As2Ga3P (Cm), -1.2% uniaxial strain along [001] | HSE06@PBE | theoretical smallest direct gap: 1.379 eV
mercury(II) oxide (HgO) (P3221), -1.5% biaxial strain in the (0001) plane | HSE06@PBE | theoretical smallest direct gap: 2.294 eV
ordered Sn0.5Si0.5O2 (Cmmm), +4.5% shear strain between [001] and [010] | HSE06@PBE | theoretical band gap: 4.2 eV
CdSn3O4, sheet | PBEsol | mean electron effective mass: 2.51 m_e
O6Si2Ti (C2), +2% uniaxial strain along [010] | r²SCAN | volume: 15 Å³/atom
Na6GeSe (P-6m2) | MACE-MPA-0 (machine-learned potential) | elastic constant C44: 6.65 GPa
Cd3PbS2Se2 (Cm), +2% biaxial strain in the (100) plane | PBEsol | energy relative to the unstrained cell: 2.115 meV/atom | mean in-plane stress, positive in tension: 0.620 GPa
CrO8V3 (C2/m), +3% biaxial strain in the (100) plane | PBE (remark: doubtful) | energy relative to the unstrained cell: 16.07 meV/atom
ordered In0.75Ga0.25As0.75Sb0.25 (Pm) | r2SCAN+rVV10 (remark: doubtful: it includes the strain energy of another functional's geometry) | formation energy: -0.3 eV/atom
GeO3Sn (C2/m) | rev-vdW-DF2 | volume: 14 Å³/atom
HfZrMo4N6 (R3) | PET-OMat-S (machine-learned potential) | volume: 11 Å³/atom
AgAs2CuEu2 (P-6m2), on the lattice of Eu2AgCuP2 | PBE | largest spin moment on one atom: 6.994 μB